Simulation summary

A Br dopant on an O site in m-HfO$_2$ (q = 0, S = 1/2, 3-fold coordinated O site with a mean Hf–O distance of 2.08 Å, approximate C1 symmetry) was studied in hybrid DFT (HSE06), where its net spin on all the Br atoms equals 0.01 electrons, its net spin on all the Hf atoms equals 0.67 electrons and its net spin on all the O atoms equals 0.32 electrons.